Computed values

Formula & Space group & System & Method & Superconducting temperature by isotropic Eliashberg theory in r2SCAN, with any correction for spin-orbit coupling [K] \\
\hline
Er₂NiS & R-3m & spin-orbit: if heavy & isotropic Eliashberg theory in r2SCAN & 2.4 \\
V2C & P-3m1 & - & isotropic Eliashberg theory in r2SCAN & 0.0 \\
V₃GaC₂ & P6₃/mmc & - & isotropic Eliashberg theory in r2SCAN & 0.2 \\
CaBe2Ge2-type SmNi₂As₂ & - & - & isotropic Eliashberg theory in r2SCAN & 0.6 \\
zirconium carbosulfide MAX phase & - & - & isotropic Eliashberg theory in r2SCAN & 0.0 \\
Ni₂Zn₃Ge & Fd-3m & - & isotropic Eliashberg theory in r2SCAN & 0.0 \\
Nb7Rh & R-3m & - & isotropic Eliashberg theory in r2SCAN & 1.0 \\
DyNiZn & P-62m & - & isotropic Eliashberg theory in r2SCAN & 2.3 \\
CoNiSi₄ & P4/mmm & - & isotropic Eliashberg theory in r2SCAN & 0.0 \\
palladium silicide & I4/mmm & - & isotropic Eliashberg theory in r2SCAN & 0.0 \\
YMgGa3 & Cmcm & - & isotropic Eliashberg theory in r2SCAN & 1.0 \\
ZrNbB4 & P6/mmm & - & isotropic Eliashberg theory in r2SCAN & 0.4 \\